crystal, space group, case, theory, remark, result, observed
HfNbO4 (100) surface, Pmmn, 3.6 Å thick film, GGA-PBE, -, surface energy σ 0.69 J/m2, -
Ti3C2F, P-4m2, -, GGA-PBE, -, density of states within about 0.4 eV of the Fermi energy 0.741 states/eV per atom, -
Ta3WMo2, Amm2, "neutral vacant Ta site (VTa) (next to 4 Mo, 8 Ta and 2 W), 24-atom supercell, elemental reference states", PET-OMAD-S (machine-learned potential), -, energy of formation 3.30 eV, -
ZrMoCS, P-6m2, "P incorporated on the S sublattice (PS) (next to 6 Mo), doped with 12.5% phosphorus", GGA-PBEsol, -, density of states within about 0.4 eV of the Fermi energy 0.463 states/eV per atom, -
HfZrN2, P-6m2, -, revPBE, -, density of states within about 0.2 eV of the Fermi energy 0.255 states/eV per atom, -
Ni3Al5, C2/m, "neutral vacant Ni site (VNi) (site 1 of 2), supercell of 32 atoms", GGA-PBEsol, -, density of states within about 0.4 eV of the Fermi energy 0.422 states/eV per atom, -
TiV3Al2C2, P3m1, "Ge incorporated on the Al sublattice (Ge_Al) (next to 6 Al and 6 V), 1 in every 8 substituted", AM05, -, density of states within about 0.4 eV of the Fermi energy 0.532 states/eV per atom, -
Pt3Au (001) surface, C2/c, 9.1 Å thick film, EAM (force field), -, surface energy σ 1.07 J/m2, -
alpha-quartz SiO2, -, -, GGA-PBE, -, computed band gap 6.74 eV, "band gap = 9.0 eV (quartz, approximate)"
Rb2H4ZnCdO2I6, P1, -, r2SCAN meta-GGA, doubtful: it includes the strain energy of another functional's geometry, mixing enthalpy with respect to Cc RbH2CdOI3 and Cc RbH2ZnOI3 -0.955 meV per atom, -
GaAl2Sb3 (11-20) surface, P3m1, 4.4 Å thick film, GGA-PBE, -, electron affinity χ 3.72 eV, -
Fe7Co, Im-3m, "neutral vacant Co site (VCo), supercell of 32 atoms", GGA-PBEsol, -, density of states within about 0.4 eV of the Fermi energy 0.903 states/eV per atom; spin polarisation near the Fermi level 17.07 %; total magnetic moment per cell 67.86 μ_B; largest single-site spin moment (m_max) 2.351 μ_B, -
LiBeAs, P4/nmm, -, PET-MAD-S 1.6+D3(BJ) (machine-learned potential), -, formation energy -0.59 eV per atom, -
SnSTe, Pm, "2D form, 2-layer", PBE+D3(BJ), doubtful, work function 5.55 eV, -
In3GaTe4, Pm, "2D form, 3-layer", PBE+D3(BJ), -, computed band gap 0.62 eV, -
LaTaO4 (110) surface, C2/m, 7.7 Å thick film, HSEsol, -, computed Eg (direct) 5.747 eV, -
MnCo2Au, Pmm2, "(110) surface, 4.3 Å film", GGA-PBE, -, density of states within about 0.2 eV of the Fermi energy 0.955 states/eV per atom; spin polarisation near the Fermi level -70.10 %; largest single-site spin moment (m_max) 3.790 μ_B, -
Si4Sn3Ge, Pm-3m, -, PET-OMAD-S (machine-learned potential), -, bulk modulus B 73 GPa, -
IrO2, -, 2D form, HSE06 hybrid DFT, doubtful, work function 7.33 eV, -
HfO2, Pca21, "(010) surface, 15.2 Å film", GGA-PBE, -, electron affinity χ 3.48 eV, HfO2 (phase not stated): electron affinity = 2.5 eV
NbRuCoAl, P4mm, "(110) surface, 4.3 Å film", r2SCAN meta-GGA, -, work function 4.62 eV, -
YInAlN3, P3m1, -, GGA-PBE, -, unit-cell parameter a 3.263 Å; lattice parameter c 7.865 Å, -
LiTiO2 (100) surface, I41/amd, 6.1 Å thick film, GGA-PBEsol, doubtful: it includes the strain energy of another functional's geometry, surface energy σ 1.16 J/m2, -
Ta2NbN3, R32, -, GGA-PBEsol, doubtful: it includes the strain energy of another functional's geometry, formation energy -1.38 eV per atom, -